{"compound": "Mg3Cd4O7", "space_group": "#160", "method": "DFT-PBE", "formation enthalpy [eV/atom]": -1.7}